Task: estimate the PBEsol result for NdVGe3 [P63/mmc].
Answer: bulk modulus 112 GPa

Task: estimate the r2SCAN result for Ca2Rh2Sb [C2/c].
Answer: root mean square Fermi velocity 4.67 10⁵ m/s, plasma frequency along the a axis 2.46 eV, ω_p,b 1.68 eV and plasma energy along the c direction 3.34 eV

Q: What does r2SCAN give for LiZnAs [P4/nmm]?
A: The average volume per atom is 17.4 Å3/atom.

Task: estimate the r2SCAN result for Zr2VRe3(10-10) surface [P63/mmc].
Answer: E_vac − E_F 3.84 eV